First-principles data

Crystal, Space group, System, Method, Remark, Result
germanium(II) sulfide (GeS), -, "2D sheet, -1.5% uniaxial strain along the shortest lattice vector", GGA-PBE, doubtful, cell length b 4.615 angstrom
B₄NPAs₂, Pmm2, at p = 3 GPa, PBE+D3(BJ), -, cell length b 6.328 angstrom; density ρ 3.690 g/cc; average nearest-neighbour interatomic distance 1.719 angstrom; volumetric change -9.180 %
MgSn₂O₃, Cmm2, -, PBE+D3(BJ), doubtful, cell length b 16.25 angstrom